Relaxed structures from a DFT study of interstitial C near the interface of amorphous SiO2 on amorphous InGaZnO4

They can include metastable forms and reference structures, such as a clean host or a free molecule. Learned potentials proposed many of the starting structures, and made any amorphous part.

A periodic cell (CGa20In20O150Si35Zn20, charge -1, net moment 1 μB), relaxed in r2SCAN:
246
Lattice="11 0 0 0 11 0 0 0 26.3236" pbc="T T T"
O 7.643 10.002 0.136
Si 9.334 10.065 0.103
Zn 0.451 5.857 0.174
O 9.813 0.546 0.348
O 6.792 1.915 0.348
O 1.483 7.647 0.393
O 4.703 3.706 0.525
Zn 8.892 2.143 0.602
Ga 6.328 0.197 0.727
O 2.15 2.629 0.753
In 5.414 5.851 0.846
O 9.55 6.157 0.787
O 2.221 10.588 0.777
O 6.646 7.513 1.106
O 9.967 9.051 1.228
C 0.845 4.768 1.779
In 8.625 7.528 1.929
Zn 3.422 3.705 2.005
Ga 0.846 8.596 1.96
In 1.859 1.028 2.196
O 8.873 3.169 2.218
O 1.824 5.037 2.539
O 6.091 10.786 2.477
O 4.503 5.392 2.664
Zn 4.683 9.332 2.719
Ga 10.545 3.594 2.802
O 2.648 8.369 2.816
O 10.896 7.364 3.136
O 0.733 10.189 3.13
O 5.954 2.816 3.178
O 0.355 1.988 3.273
O 3.537 10.852 3.3
O 3.132 2.44 3.45
Zn 7.803 2.383 3.552
Zn 3.654 6.907 3.659
O 8.152 8.509 3.714
Ga 5.696 4.519 3.819
Zn 7.392 10.251 3.894
In 5.014 1.153 4.024
O 7.142 5.637 3.952
Ga 2.269 9.775 4.101
O 5.129 8.151 4.225
O 8.566 0.753 4.306
Zn 0.721 5.914 4.278
O 10.374 4.463 4.537
In 10.67 0.592 4.672
In 9.956 8.211 4.825
Zn 6.842 7.389 4.905
O 2.497 6.181 5.027
Ga 2.585 2.221 5.214
O 6.122 10.833 5.28
O 1.771 0.581 5.387
O 4.826 4.572 5.45
In 8.44 4.914 5.452
O 7.317 3.11 5.575
O 2.72 9.037 5.697
O 10.665 9.826 5.817
O 4.291 1.899 5.944
O 8.673 6.948 5.938
Zn 4.992 9.287 5.947
O 0.281 6.991 6.106
O 1.899 3.596 6.272
Ga 3.234 4.975 6.319
In 7.966 1.202 6.407
O 10.146 1.816 6.353
Zn 10.902 3.6 6.375
Ga 2.018 7.531 6.525
Ga 5.666 3.456 6.732
O 6.214 7.912 6.89
In 1.997 10.489 7.233
O 9.499 4.741 7.338
O 3.241 6.431 7.47
Ga 10.043 6.619 7.504
O 8.178 10.425 7.46
O 6.167 1.783 7.63
O 4.258 10.12 7.6
Ga 4.528 0.936 7.686
O 6.604 4.878 7.65
Zn 10.047 9.804 7.677
O 4.033 3.908 7.92
Ga 7.527 8.743 7.895
Zn 5.39 6.572 8.132
O 2.765 1.262 8.212
O 1.632 8.59 8.155
O 9.249 8.091 8.341
Zn 10.398 1.638 8.388
O 8.519 2.193 8.473
Ga 2.445 3.034 8.506
O 0.348 10.963 8.496
Ga 7.973 4.012 8.622
O 0.427 6.122 8.75
O 0.598 3.227 8.778
Ga 6.849 1.433 9.429
In 2.299 6.969 9.424
O 4.381 7.613 9.527
O 6.854 9.047 9.6
O 5.054 0.698 9.713
Ga 10.789 4.667 9.65
In 4.783 9.596 9.746
O 6.665 3.26 9.942
Zn 4.915 4.168 9.883
O 8.955 4.893 9.947
Zn 0.96 9.666 9.998
O 3.198 3.043 10.284
O 6.227 5.949 10.515
O 3.439 5.581 10.617
O 2.863 10.112 10.763
O 7.689 0.662 10.883
In 8.385 9.582 10.884
O 10.328 10.31 10.874
In 3.187 1.121 10.99
O 1.376 8.013 11.096
Ga 7.911 5.81 11.238
O 0.531 4.968 11.326
Ga 4.775 6.727 11.329
O 9.779 2.5 11.42
Zn 2.359 4.258 11.541
O 8.948 7.275 11.669
Ga 10.592 0.884 11.821
In 7.747 2.643 11.817
O 1.292 1.591 11.963
O 4.768 8.489 12.057
In 0.134 6.903 12.343
O 5.716 2.502 12.369
Zn 10.557 3.835 12.604
O 7.655 4.613 12.632
In 2.697 8.928 12.725
O 7.578 9.458 12.817
O 3.612 1.103 13.085
O 4.564 5.71 13.105
O 9.941 0.06 13.417
O 2.18 6.863 13.4
O 2.445 4.165 13.48
Zn 8.506 7.884 13.549
Ga 5.764 9.194 13.524
Si 5.118 1.53 13.558
O 10.236 5.496 13.644
O 5.943 0.127 13.664
Zn 7.924 0.2 13.657
O 10.399 8.387 13.697
O 1.374 10.151 13.778
In 5.963 4.218 13.895
Si 3.109 5.621 13.906
In 1.9 2.032 13.986
O 8.219 2.087 14.017
O 10.858 2.691 14.142
Si 10.835 9.88 14.147
O 6.645 7.756 14.418
O 4.082 9.214 14.509
O 5.113 2.529 14.804
Si 9.467 2.542 14.971
Si 9.757 5.447 15.183
O 8.653 6.638 15.419
O 9.093 4.021 15.542
O 6.349 5.294 15.549
O 3.406 5.657 15.501
Si 7.001 6.723 15.631
O 10.362 10.018 15.712
O 2.092 2.013 15.973
O 0.043 5.696 16.117
Si 4.055 9.694 16.069
O 9.729 1.548 16.217
O 5.37 10.612 16.268
O 2.737 10.509 16.504
O 7.894 10.767 16.472
Si 9.499 0.008 16.648
Si 3.584 5.127 17.021
Si 2.467 0.996 17.133
O 4.38 3.746 17.077
O 6.661 7.396 17.061
O 4.231 8.463 17.089
Si 6.508 0.197 17.228
O 6.316 1.796 17.391
O 2.085 4.97 17.643
Si 0.576 5.542 17.618
Si 4.958 2.525 17.931
Si 5.262 7.504 17.874
O 3.791 1.408 17.996
O 4.448 6.12 17.978
O 1.278 0.918 18.231
O 9.919 10.774 18.184
O 0.558 7.039 18.252
O 10.579 4.59 18.476
O 6.457 10.54 18.708
Si 10.915 0.727 19.042
O 10.094 2.104 19.259
O 5.722 8.087 19.325
O 5.341 3.075 19.418
O 2.584 8.19 19.558
Si 10.318 3.618 19.738
Si 1.154 7.435 19.686
Si 5.874 9.616 19.887
O 4.358 9.998 20.338
O 3.065 3.977 20.357
O 0.238 0.068 20.475
O 1.383 6.083 20.529
O 0.156 8.431 20.48
Si 4.641 3.831 20.644
O 9.049 4.133 20.626
O 0.596 3.602 20.715
O 5.181 5.348 20.847
Si 3.316 8.874 20.84
Si 1.774 4.62 21.061
O 6.771 9.786 21.21
Si 0.588 9.753 21.329
O 4.006 7.678 21.703
O 2.166 9.63 21.688
O 4.854 2.994 22.012
Si 4.996 6.441 22.022
Si 8.739 3.962 22.205
O 6.481 7.005 22.252
O 7.437 3.048 22.422
O 1.991 4.774 22.647
O 10.814 9.82 22.724
Si 6.75 10.358 22.746
O 6.051 0.818 22.801
O 8.898 8.034 22.808
Si 6.04 2.414 22.939
O 10.031 3.331 22.938
O 8.46 5.407 22.947
Si 7.802 6.904 23.136
O 8.32 10.592 23.129
O 4.412 5.653 23.34
Si 9.426 9.454 23.423
O 6.055 9.341 23.76
Si 2.935 5.191 23.88
O 5.763 2.859 24.47
Si 10.54 3.509 24.474
O 2.345 6.518 24.625
O 7.463 6.947 24.725
O 0.777 2.517 24.781
O 2.971 3.883 24.842
O 10.789 5.095 24.799
O 2.88 9.239 25.02
O 9.7 9.353 25.004
O 3.036 1.1 25.097
O 9.204 3.236 25.377
Si 2.264 2.523 25.453
In 8.66 5.332 25.506
In 6.168 8.524 25.611
Si 2.736 7.732 25.655
Si 3.218 10.632 25.846
Si 5.999 3.204 26.029
O 6.859 4.589 26.198
O 4.269 7.364 26.169
O 4.83 10.422 26.257

A periodic cell (CGa20In20O150Si35Zn20, charge +1, net moment 1 μB), relaxed in r2SCAN:
246
Lattice="11 0 0 0 11 0 0 0 26.3236" pbc="T T T"
O 7.642 9.973 0.134
Si 9.32 10.002 0.127
O 1.508 7.838 0.277
O 6.86 1.939 0.352
O 9.813 0.446 0.546
O 4.704 3.677 0.528
Zn 8.948 2.094 0.644
Ga 6.35 0.223 0.688
O 2.091 2.589 0.724
O 2.256 10.633 0.678
In 5.332 5.83 0.83
O 10.765 5.427 0.956
O 6.586 7.49 1.145
O 9.894 8.851 1.177
C 0.526 4.833 1.811
O 1.751 5.109 1.829
Zn 3.282 3.703 1.938
In 8.527 7.388 2.042
Ga 0.684 8.531 1.978
In 1.822 0.968 2.143
O 8.909 3.17 2.261
O 6.179 10.879 2.462
O 4.408 5.358 2.636
O 2.28 8.18 2.92
Ga 10.535 3.542 2.985
Zn 4.997 9.395 2.988
O 10.599 7.275 3.141
O 0.663 10.202 3.077
O 5.931 2.82 3.196
O 3.534 10.703 3.225
O 0.403 1.98 3.336
O 3.107 2.383 3.414
Zn 7.764 2.403 3.562
Zn 3.503 6.852 3.593
Ga 5.627 4.529 3.794
O 8.033 8.525 3.757
In 4.939 1.143 3.959
O 7.109 5.619 3.95
Zn 7.411 10.314 3.986
Ga 2.216 9.703 4.051
O 5.019 7.971 4.225
Zn 0.546 5.949 4.342
O 8.551 0.802 4.384
O 10.294 4.435 4.643
In 10.674 0.572 4.695
O 2.361 6.036 4.928
In 9.814 8.234 4.879
Zn 6.755 7.351 4.963
O 5.872 10.634 5.126
Ga 2.566 2.179 5.198
O 1.791 0.519 5.35
O 4.802 4.59 5.446
In 8.337 4.915 5.542
O 7.284 3.093 5.592
O 2.686 8.975 5.675
O 10.706 9.791 5.798
O 4.301 1.899 5.91
O 8.578 6.945 5.979
Zn 4.844 9.162 5.99
O 0.181 6.999 6.1
O 1.894 3.536 6.284
Ga 3.183 4.968 6.277
O 10.204 1.799 6.397
In 8.067 1.309 6.501
Zn 10.898 3.607 6.482
Ga 1.906 7.526 6.533
Ga 5.616 3.436 6.722
O 6.169 7.883 6.939
O 8.201 10.372 7.215
In 1.975 10.463 7.223
O 9.47 4.751 7.368
O 3.033 6.374 7.437
Ga 4.508 0.905 7.649
O 6.163 1.738 7.628
O 6.642 4.858 7.612
Ga 9.992 6.623 7.552
O 4.207 10.094 7.62
Zn 10.05 9.798 7.669
O 4.038 3.886 7.901
Ga 7.496 8.798 7.854
O 2.737 1.256 8.124
O 1.566 8.589 8.149
O 9.203 8.12 8.336
Ga 2.42 3.014 8.44
Zn 5.667 6.551 8.377
Zn 10.407 1.629 8.48
O 8.522 2.196 8.5
O 0.331 10.952 8.501
O 0.573 3.256 8.732
Ga 7.955 4.001 8.661
O 0.375 6.148 8.775
In 2.297 6.95 9.406
Ga 6.743 1.448 9.47
O 4.36 7.602 9.493
O 6.844 9.168 9.549
O 4.978 0.706 9.707
Ga 10.782 4.673 9.668
In 4.743 9.588 9.767
O 6.607 3.288 9.928
Zn 4.821 4.081 9.862
O 8.95 4.882 9.964
Zn 0.93 9.644 10.023
O 3.115 3.01 10.238
O 6.301 6.104 10.409
O 3.496 5.531 10.578
O 2.835 10.105 10.765
O 7.655 0.685 10.858
In 8.359 9.612 10.911
O 10.305 10.334 10.871
In 3.144 1.113 11.014
O 1.391 7.986 11.079
Ga 7.933 5.843 11.239
O 0.549 4.964 11.322
Ga 4.791 6.714 11.318
O 9.776 2.496 11.411
Zn 2.37 4.251 11.537
O 8.964 7.307 11.659
In 7.75 2.632 11.848
Ga 10.585 0.884 11.866
O 1.279 1.601 11.983
O 4.784 8.496 12.021
O 5.709 2.499 12.345
In 0.153 6.904 12.356
Zn 10.574 3.828 12.603
O 7.609 4.629 12.587
In 2.715 8.924 12.743
O 7.596 9.474 12.841
O 3.61 1.105 13.083
O 4.591 5.72 13.066
O 9.932 0.048 13.439
O 2.208 6.862 13.385
Si 5.122 1.531 13.544
O 2.478 4.168 13.463
Ga 5.778 9.189 13.518
O 5.947 0.13 13.648
O 10.233 5.494 13.627
Zn 8.528 7.891 13.561
O 10.423 8.383 13.703
Zn 7.921 0.188 13.796
O 1.38 10.156 13.754
In 5.971 4.221 13.915
Si 3.142 5.624 13.895
In 1.914 2.045 14.013
O 8.232 2.099 14.021
O 10.868 2.689 14.133
Si 10.851 9.877 14.161
O 6.652 7.737 14.388
O 4.107 9.204 14.498
O 5.124 2.529 14.79
Si 9.485 2.553 14.982
Si 9.777 5.459 15.181
O 8.673 6.653 15.402
O 9.112 4.033 15.54
O 3.468 5.646 15.478
O 6.38 5.295 15.554
Si 7.02 6.731 15.625
O 10.393 10.019 15.726
O 2.111 2.039 15.991
O 0.071 5.705 16.1
Si 4.088 9.7 16.063
O 9.76 1.552 16.214
O 5.408 10.613 16.251
O 7.918 10.792 16.437
O 2.773 10.531 16.458
Si 9.527 0.015 16.658
Si 3.628 5.132 17.015
O 6.683 7.424 17.041
Si 2.497 0.998 17.131
O 4.416 3.746 17.084
O 4.255 8.478 17.093
Si 6.532 0.202 17.228
O 6.335 1.799 17.412
O 2.123 4.994 17.617
Si 0.612 5.558 17.605
Si 5.293 7.518 17.873
O 3.813 1.408 18.002
Si 4.978 2.53 17.957
O 4.492 6.126 17.967
O 1.308 0.867 18.214
O 0.587 7.054 18.235
O 9.925 10.78 18.197
O 10.634 4.6 18.473
O 6.496 10.529 18.7
Si 10.95 0.721 19.041
O 10.163 2.115 19.23
O 5.758 8.086 19.328
O 5.337 3.084 19.45
O 2.61 8.176 19.561
Si 10.363 3.621 19.728
Si 1.158 7.461 19.675
Si 5.901 9.619 19.887
O 4.38 9.993 20.329
O 3.101 4.101 20.377
O 0.165 8.477 20.448
O 0.277 0.1 20.488
O 9.064 4.092 20.586
O 1.337 6.126 20.56
O 0.618 3.627 20.747
Si 4.664 3.861 20.678
Si 3.344 8.867 20.837
O 5.292 5.342 20.928
Si 1.776 4.675 21.071
O 6.779 9.798 21.226
Si 0.618 9.772 21.323
O 4.049 7.675 21.704
O 2.192 9.613 21.693
O 4.795 2.994 22.049
Si 8.69 3.949 22.148
Si 5.064 6.47 22.061
O 7.378 3.047 22.34
O 6.504 7.06 22.421
O 1.996 4.827 22.671
O 10.843 9.832 22.723
O 6.046 0.82 22.845
O 8.45 5.398 22.833
Si 6.761 10.367 22.76
Si 6.018 2.42 22.938
O 8.954 8.022 22.867
O 9.919 3.272 22.967
O 8.333 10.591 23.146
Si 7.889 6.861 23.2
O 4.446 5.696 23.389
Si 9.457 9.469 23.421
O 6.073 9.357 23.792
Si 2.977 5.226 23.867
Si 10.459 3.586 24.449
O 5.809 2.903 24.479
O 10.593 5.231 24.645
O 2.361 6.596 24.619
O 0.755 2.675 24.753
O 7.633 6.902 24.828
O 2.944 3.99 24.913
O 2.986 9.344 24.911
O 3.029 1.195 25.009
O 9.756 9.395 25.011
Si 2.236 2.58 25.428
O 9.262 3.335 25.536
Si 2.826 7.891 25.603
In 6.247 8.495 25.593
Zn 0.687 6.296 25.743
Si 3.271 10.741 25.77
In 8.747 5.386 25.933
Si 6.029 3.211 26.044
O 4.306 7.421 26.134
O 4.864 10.54 26.194
O 6.863 4.613 26.29

A periodic cell (CGa20In20O150Si35Zn20, charge +2), relaxed in r2SCAN:
246
Lattice="11 0 0 0 11 0 0 0 26.3236" pbc="T T T"
Si 9.355 9.94 0.116
O 7.678 9.916 0.195
O 6.92 1.853 0.283
O 1.593 7.796 0.304
O 9.881 0.378 0.51
O 4.834 3.631 0.486
Zn 8.974 2.01 0.64
Ga 6.389 0.176 0.747
O 2.234 2.64 0.744
O 2.281 10.66 0.687
In 5.464 5.753 0.808
O 9.703 5.704 1.064
O 6.857 7.28 1.05
O 0.858 5.159 1.153
O 9.93 8.783 1.162
C 10.718 5.013 1.611
Zn 3.549 3.528 1.956
Ga 0.69 8.561 1.98
In 1.758 1.01 2.124
In 8.606 7.371 2.145
O 8.742 3.006 2.268
O 6.188 10.922 2.524
O 4.374 5.326 2.551
Ga 10.31 3.575 2.978
O 2.22 8.195 2.969
O 0.635 10.256 3.068
O 5.796 2.853 3.195
O 10.559 7.305 3.198
Zn 4.993 9.452 3.183
O 3.493 10.717 3.233
O 0.313 2.068 3.261
O 3.038 2.373 3.443
Zn 7.617 2.349 3.61
Zn 3.457 6.842 3.565
Ga 5.589 4.581 3.812
O 8.006 8.533 3.802
O 7.101 5.633 3.936
In 4.873 1.147 3.998
Ga 2.168 9.745 4.073
Zn 7.39 10.318 4.073
O 4.977 7.89 4.236
Zn 0.478 5.936 4.363
O 8.508 0.804 4.45
O 10.196 4.443 4.648
In 10.646 0.636 4.681
O 2.32 5.796 4.699
In 9.786 8.277 4.945
Zn 6.727 7.356 4.995
O 5.733 10.521 5.076
Ga 2.542 2.214 5.242
O 1.755 0.559 5.348
O 4.788 4.641 5.465
O 7.221 3.088 5.581
In 8.259 4.921 5.604
O 2.638 8.997 5.695
O 10.716 9.839 5.809
O 4.284 1.925 5.934
O 8.556 6.952 6.002
O 0.168 7.006 6.102
Zn 4.76 9.098 6.072
Ga 3.12 5.018 6.204
O 1.869 3.553 6.338
O 10.2 1.827 6.409
Zn 10.871 3.638 6.496
In 8.078 1.358 6.555
Ga 1.8 7.648 6.64
Ga 5.565 3.454 6.746
O 6.149 7.885 6.963
O 8.161 10.371 7.151
In 1.93 10.535 7.247
O 9.461 4.77 7.384
O 2.939 6.416 7.358
O 6.146 1.745 7.648
O 6.66 4.866 7.593
Ga 9.957 6.637 7.571
Ga 4.489 0.914 7.704
Zn 10.009 9.861 7.68
O 4.152 10.11 7.654
O 4.031 3.942 7.918
Ga 7.47 8.825 7.872
O 2.715 1.305 8.123
O 1.532 8.658 8.214
O 9.19 8.158 8.327
Ga 2.408 3.07 8.441
Zn 5.692 6.551 8.415
Zn 10.403 1.684 8.539
O 8.517 2.224 8.523
O 0.292 10.996 8.524
Ga 7.934 4.018 8.699
O 0.56 3.298 8.757
O 0.358 6.188 8.783
In 2.286 6.956 9.426
Ga 6.702 1.47 9.504
O 4.338 7.603 9.47
O 6.827 9.204 9.562
O 4.944 0.72 9.721
Ga 10.767 4.714 9.686
In 4.718 9.589 9.805
O 6.584 3.312 9.938
Zn 4.796 4.088 9.888
O 8.935 4.923 9.972
Zn 0.9 9.663 10.06
O 3.094 3.028 10.243
O 6.294 6.129 10.413
O 3.476 5.545 10.587
O 2.811 10.123 10.775
O 7.632 0.703 10.865
O 10.283 10.359 10.896
In 3.104 1.132 11.029
In 8.335 9.638 10.951
O 1.38 7.997 11.091
O 0.534 4.993 11.335
Ga 7.922 5.865 11.266
Ga 4.778 6.72 11.331
O 9.757 2.513 11.422
Zn 2.346 4.258 11.55
O 8.947 7.335 11.675
Ga 10.564 0.904 11.904
In 7.739 2.627 11.891
O 1.255 1.635 11.998
O 4.779 8.516 12.003
O 5.69 2.508 12.343
In 0.146 6.925 12.382
Zn 10.56 3.848 12.613
O 7.591 4.637 12.594
In 2.704 8.94 12.754
O 7.594 9.502 12.884
O 3.588 1.115 13.086
O 4.581 5.731 13.062
O 2.202 6.88 13.393
O 9.914 0.065 13.474
Si 5.101 1.539 13.542
O 2.465 4.183 13.472
Ga 5.771 9.199 13.519
O 10.223 5.512 13.639
Zn 8.525 7.91 13.583
O 5.93 0.143 13.655
O 10.421 8.405 13.726
O 1.373 10.186 13.743
Zn 7.902 0.192 13.911
In 5.952 4.23 13.924
Si 3.133 5.638 13.898
In 1.903 2.062 14.033
O 8.217 2.118 14.053
O 10.854 2.707 14.141
Si 10.854 9.9 14.179
O 6.626 7.717 14.361
O 4.096 9.203 14.487
O 5.096 2.539 14.786
Si 9.478 2.58 15.003
Si 9.772 5.485 15.197
O 8.661 6.676 15.402
O 3.476 5.657 15.476
O 9.113 4.059 15.563
O 6.382 5.291 15.562
Si 7.005 6.735 15.613
O 10.439 10.049 15.754
O 2.084 2.044 16.011
O 0.064 5.745 16.114
Si 4.079 9.688 16.057
O 9.761 1.581 16.236
O 5.427 10.561 16.246
O 2.777 10.54 16.445
O 7.942 10.794 16.379
Si 9.547 0.038 16.666
Si 3.634 5.125 17.007
O 6.662 7.445 17.017
Si 2.494 0.996 17.137
O 4.421 3.74 17.061
O 4.218 8.458 17.079
Si 6.555 0.182 17.196
O 6.344 1.778 17.353
O 2.128 4.978 17.603
Si 0.63 5.578 17.608
Si 4.998 2.516 17.913
Si 5.276 7.516 17.857
O 3.826 1.403 17.987
O 4.493 6.115 17.967
O 1.317 0.85 18.236
O 0.649 7.069 18.247
O 9.904 10.817 18.215
O 10.65 4.63 18.489
O 6.562 10.521 18.674
Si 10.956 0.728 19.064
O 10.197 2.138 19.274
O 5.759 8.089 19.305
O 5.4 3.069 19.396
O 2.68 8.22 19.554
Si 10.405 3.652 19.744
Si 1.248 7.469 19.677
Si 5.959 9.614 19.859
O 4.457 10.031 20.331
O 3.136 3.998 20.351
O 0.274 0.084 20.507
O 1.485 6.128 20.54
O 0.249 8.455 20.482
Si 4.711 3.827 20.623
O 9.123 4.146 20.633
O 0.655 3.665 20.765
Si 3.415 8.907 20.83
O 5.27 5.337 20.858
Si 1.861 4.663 21.056
O 6.858 9.745 21.192
Si 0.682 9.771 21.335
O 4.124 7.708 21.697
O 2.264 9.656 21.686
O 4.908 2.971 21.991
Si 5.115 6.47 21.992
Si 8.791 3.902 22.184
O 6.611 6.994 22.255
O 7.498 2.98 22.362
O 2.114 4.825 22.655
Si 6.836 10.312 22.723
O 6.11 0.76 22.797
O 9.046 7.978 22.796
O 10.932 9.802 22.756
Si 6.1 2.359 22.884
O 10.048 3.234 22.965
O 8.513 5.326 22.992
Si 7.934 6.868 23.121
O 8.409 10.551 23.105
O 4.556 5.716 23.361
Si 9.524 9.427 23.397
Si 3.094 5.223 23.849
O 6.182 9.283 23.764
O 5.864 2.84 24.419
Si 10.636 3.456 24.448
O 2.476 6.569 24.643
O 0.936 2.565 24.738
O 10.776 5.106 24.683
O 7.658 6.924 24.743
O 3.077 3.981 24.891
O 3.063 9.315 24.958
O 9.744 9.308 24.998
O 3.211 1.183 25.072
Si 2.407 2.572 25.443
In 8.734 5.242 25.447
O 9.416 3.198 25.504
Si 2.921 7.856 25.639
In 6.31 8.475 25.607
Zn 0.798 6.228 25.778
Si 3.348 10.71 25.819
Si 6.125 3.136 25.971
O 6.973 4.533 26.177
O 4.415 7.396 26.183
O 4.932 10.444 26.249

A periodic cell (CGa20In20O150Si35Zn20), relaxed in r2SCAN:
246
Lattice="11 0 0 0 11 0 0 0 26.3236" pbc="T T T"
O 7.641 10.047 0.094
Si 9.325 10.078 0.141
O 1.463 7.891 0.238
O 6.831 2.03 0.341
O 9.8 0.543 0.515
O 4.628 3.69 0.536
Zn 8.915 2.181 0.62
Ga 6.369 0.305 0.696
O 2.274 10.682 0.709
O 2.03 2.673 0.773
O 0.147 5.129 0.816
In 5.26 5.95 0.851
O 9.909 8.974 1.223
O 6.243 7.826 1.319
C 0.635 4.71 1.896
In 8.55 7.386 1.923
Zn 3.332 3.673 2.011
Ga 0.733 8.522 1.982
In 1.772 0.999 2.143
O 8.87 3.192 2.281
O 1.788 5.071 2.309
O 6.301 10.866 2.456
Zn 5.215 9.122 2.632
O 4.475 5.351 2.675
O 2.388 8.099 2.846
Ga 10.505 3.509 2.995
O 10.719 7.242 3.078
O 0.798 10.165 3.089
O 5.933 2.74 3.201
O 3.793 10.49 3.211
O 0.369 1.944 3.352
O 3.133 2.247 3.39
Zn 7.773 2.315 3.552
Zn 3.636 6.864 3.676
O 8.107 8.435 3.699
Ga 5.683 4.453 3.798
Zn 7.511 10.232 3.917
In 5.024 0.998 3.965
O 7.136 5.553 3.985
Ga 2.392 9.61 3.967
Zn 0.721 5.894 4.224
O 8.631 0.742 4.33
O 5.137 8.028 4.275
O 10.373 4.431 4.647
In 10.73 0.508 4.716
In 9.902 8.122 4.816
O 2.475 6.067 5.004
Zn 6.833 7.293 4.967
Ga 2.627 2.13 5.192
O 6.18 10.737 5.271
O 1.829 0.491 5.353
O 4.823 4.501 5.439
In 8.409 4.847 5.514
O 7.327 3.036 5.587
O 2.715 8.947 5.653
O 10.628 9.733 5.79
O 4.34 1.811 5.893
Zn 5.006 9.21 5.939
O 8.642 6.884 5.956
O 0.253 6.939 6.076
O 1.938 3.493 6.269
Ga 3.243 4.916 6.321
In 8.002 1.159 6.422
O 10.183 1.752 6.381
Zn 10.932 3.543 6.445
Ga 1.992 7.461 6.499
Ga 5.676 3.391 6.713
O 6.24 7.858 6.962
In 2.037 10.407 7.191
O 9.505 4.695 7.368
O 3.127 6.338 7.474
Ga 10.048 6.571 7.508
O 8.233 10.399 7.478
Ga 4.546 0.875 7.649
O 6.182 1.724 7.631
O 6.654 4.82 7.619
O 4.279 10.058 7.581
Zn 10.098 9.73 7.677
O 4.062 3.823 7.901
Ga 7.551 8.742 7.909
O 1.617 8.543 8.128
O 2.782 1.196 8.154
O 9.259 8.046 8.336
Zn 10.4 1.562 8.411
Ga 2.44 2.958 8.442
Zn 5.65 6.529 8.351
O 8.529 2.149 8.492
O 0.387 10.91 8.47
Ga 7.99 3.96 8.635
O 0.595 3.19 8.73
O 0.418 6.087 8.754
Ga 6.832 1.405 9.44
In 2.312 6.919 9.399
O 4.375 7.583 9.517
Ga 10.801 4.621 9.645
O 6.87 9.046 9.61
O 5.043 0.66 9.709
In 4.785 9.561 9.753
O 6.642 3.245 9.929
Zn 4.86 4.056 9.851
O 8.968 4.849 9.957
Zn 0.968 9.628 9.988
O 3.147 2.983 10.241
O 6.293 6.041 10.409
O 3.506 5.505 10.58
O 2.865 10.08 10.764
O 10.333 10.311 10.845
O 7.684 0.653 10.889
In 8.391 9.582 10.908
In 3.182 1.085 10.997
O 1.396 7.973 11.067
Ga 7.94 5.818 11.214
O 0.558 4.941 11.308
Ga 4.798 6.694 11.314
O 9.786 2.487 11.406
Zn 2.381 4.226 11.527
O 8.97 7.279 11.655
Ga 10.597 0.87 11.825
In 7.753 2.637 11.819
O 1.297 1.57 11.964
O 4.784 8.465 12.045
In 0.151 6.887 12.33
O 5.718 2.497 12.354
Zn 10.58 3.818 12.591
O 7.622 4.625 12.589
In 2.713 8.91 12.733
O 7.596 9.442 12.832
O 3.62 1.097 13.08
O 4.592 5.702 13.077
O 9.942 0.037 13.404
O 2.204 6.848 13.375
Si 5.13 1.522 13.547
O 2.476 4.153 13.46
Ga 5.774 9.179 13.522
O 5.953 0.117 13.637
O 10.239 5.484 13.619
Zn 8.522 7.864 13.556
Zn 7.928 0.188 13.69
O 10.418 8.369 13.687
O 1.379 10.134 13.769
In 5.979 4.209 13.909
Si 3.136 5.611 13.89
In 1.912 2.023 13.989
O 8.232 2.085 13.997
O 10.87 2.68 14.125
Si 10.84 9.864 14.146
O 6.644 7.743 14.416
O 4.095 9.22 14.506
O 5.136 2.516 14.797
Si 9.48 2.539 14.958
Si 9.768 5.443 15.166
O 8.663 6.636 15.393
O 9.098 4.018 15.517
O 3.438 5.655 15.48
O 6.366 5.289 15.555
Si 7.011 6.722 15.635
O 10.343 10.008 15.703
O 2.112 2.03 15.969
O 0.053 5.686 16.097
Si 4.073 9.719 16.067
O 9.747 1.544 16.197
O 5.372 10.662 16.252
O 2.749 10.526 16.493
O 7.887 10.802 16.473
Si 9.497 0.012 16.647
Si 3.6 5.151 17.018
Si 2.475 1.01 17.133
O 4.383 3.762 17.084
O 6.687 7.399 17.065
O 4.272 8.497 17.092
Si 6.5 0.231 17.239
O 6.31 1.828 17.435
O 2.097 5.018 17.631
Si 0.577 5.559 17.608
Si 5.29 7.526 17.883
O 3.785 1.427 18.012
Si 4.946 2.554 17.968
O 4.467 6.145 17.969
O 1.274 0.926 18.21
O 0.523 7.061 18.226
O 9.919 10.789 18.182
O 10.601 4.602 18.478
O 6.438 10.553 18.707
Si 10.915 0.753 19.032
O 10.103 2.132 19.24
O 5.739 8.105 19.339
O 5.29 3.121 19.458
O 2.536 8.196 19.543
Si 10.316 3.638 19.745
Si 1.086 7.478 19.667
Si 5.851 9.643 19.897
O 4.319 10 20.316
O 3.061 4.162 20.38
O 0.093 8.499 20.43
O 0.242 0.125 20.475
O 9.034 4.139 20.609
O 1.258 6.144 20.557
O 0.586 3.628 20.746
Si 4.622 3.908 20.685
Si 3.273 8.882 20.82
O 5.267 5.382 20.928
Si 1.721 4.7 21.075
O 6.721 9.858 21.234
Si 0.548 9.791 21.312
O 3.966 7.685 21.68
O 2.122 9.623 21.682
O 4.741 3.043 22.054
Si 5.006 6.509 22.06
Si 8.623 4.028 22.171
O 7.328 3.092 22.328
O 6.418 7.147 22.43
O 1.929 4.85 22.673
O 10.761 9.858 22.699
O 5.997 0.885 22.846
O 8.317 5.47 22.827
Si 6.696 10.425 22.772
Si 5.97 2.484 22.948
O 8.871 8.059 22.932
O 9.849 3.383 23.016
O 8.266 10.625 23.184
Si 7.774 6.92 23.262
O 4.376 5.728 23.372
Si 9.398 9.505 23.453
O 5.965 9.435 23.786
Si 2.9 5.301 23.861
O 5.76 2.978 24.481
Si 10.351 3.755 24.505
O 2.268 6.709 24.523
O 10.44 5.402 24.637
O 0.654 2.843 24.829
O 7.469 6.988 24.873
O 2.95 9.447 24.911
O 2.931 1.299 25.04
O 2.862 4.107 24.953
O 9.767 9.458 25.026
Si 2.147 2.697 25.476
Si 2.763 7.966 25.542
O 9.151 3.503 25.584
In 6.149 8.608 25.605
Zn 0.619 6.375 25.702
Si 3.248 10.842 25.777
O 4.229 7.439 26.029
Si 5.965 3.295 26.053
In 8.685 5.543 26.158
O 4.85 10.662 26.187
O 6.744 4.729 26.294
